BaP10 (Cmc21), Sb substituting for P (site 6 of 8), 1 in 60 by r2SCAN0 => calculated largest eigenvalue gap in the neighborhood of the Fermi level 2.599 eV, calculated ε(lowest unoccupied) − ε(highest occupied) 2.599 eV
SrCaHf2O6 (Imm2, No. 44), neutral H in an interstitial position, 30-atom cell, from the pure elements by DFT-r2SCAN => E_form 3.2 eV
Cu2MoSe4, sheet by DFT-HSE06 => calculated largest eigenvalue gap in the neighborhood of the Fermi level 1.704 eV, calculated ε(lowest unoccupied) − ε(highest occupied) 1.704 eV
LiZrRhSn (F-43m, No. 216), neutral Li-on-Zr antisite defect, 32-atom cell, from the pure elements by DFT-r2SCAN => E_form 2.1 eV
FeAuZn (P4/nmm, No. 129) by HSE12s => net magnetic moment μ 1.0 μB per atom
Mn3Co (P6_3/mmc, No. 194), Mn-site Fe, 1 in 18 by DFT (LDA) => DOS within ~0.4 eV of EF 1.108 states/eV per atom
CuAl2-type FeGe2, Ge-site Ni, 1 in 16 by r2SCAN+rVV10 => DOS within ~0.4 eV of EF 0.449 states/eV per atom, spin polarization near the Fermi level -18.43 %, total spin moment per cell 13.64 μ_B, largest atomic spin magnetic moment 2.006 μ_B
beta-Ti3Au (Pm-3n), Hf substituting for Au, 1 in 8 by DFT-r2SCAN => cell length a 5.108 Å, doped-site bond distance d_avg, averaged over the 12 nearest neighbours 2.896 Å, lattice volume change on a per-atom basis 1.415 %
Ti2Nb2C3 (P-1, No. 2), neutral Nb-on-Ti antisite defect, 28-atom cell, from the pure elements by SOGGA11 (remark: doubtful: it includes the strain energy of another functional's geometry) => E_form 0.2 eV
RbMoPO5Cl (P4/nmm, No. 129) by SOGGA => calculated band gap 0.5 eV
(001)-oriented Fe3N2 surface (Pnma, No. 62), 5.5 Å film by HISS (remark: doubtful: the cells may be in different spin or electronic states, so their differences needn't come from the stated change) => net magnetic moment μ 2.0 μB per atom
(001)-oriented ZrNiSi2 surface (Cmcm, No. 63), 3.8 Å film by DFT (LDA) => work function Φ 4.8 eV